compound & space group & system & theory & remark & result \\
\hline
triclinic Cd$_{2}$MgPbTeSSe$_{2}$ & P1 & - & r2SCAN & - & density 5.339 g/cm³; mean distance to the nearest neighbour 2.616 Å; lattice constant a 6.118 Å; lattice constant b 6.224 Å; lattice constant c 6.377 Å; mean distance from Cd to its 4 nearest neighbours 2.695 Å \\
hexagonal PbBaSe$_{2}$ & P6$_{3}$/mmc & - & PBEsol & - & elastic Debye temperature 194.0 K \\
monoclinic CuSr$_{6}$N & C2/m & - & PET-MAD-S 1.6 (machine-learned potential) & - & bulk modulus 18 GPa \\
rhombohedral ordered In$_{0.8}$Ga$_{0.2}$As$_{0.6}$Sb$_{0.4}$ & R3m & - & PBEsol & without LO-TO splitting & highest zone-center phonon frequency 217 cm⁻¹ \\
orthorhombic Pb$_{3}$O$_{4}$ & Pbam & +4.5% uniaxial strain along [010] & r2SCAN+rVV10 & - & computed smallest direct gap 1.853 eV \\
monoclinic Mg$_{2}$CaCs$_{2}$S$_{4}$ & C2/m & - & PBEsol & - & lowest optical phonon at the zone centre (negative if imaginary) 40.66 cm⁻¹; mean electronic relative permittivity 4.176; long-wavelength refractive index (mean over directions) 2.044 \\
tetragonal AlPS$_{4}$ & I-4 & - & r2SCAN & - & lowest optical phonon at the zone centre (negative if imaginary) 110.6 cm⁻¹ \\
tetragonal Cd$_{5}$OTe$_{4}$ & I-4m2 & - & PET-OMAD-S (machine-learned potential) & - & bulk modulus 48 GPa \\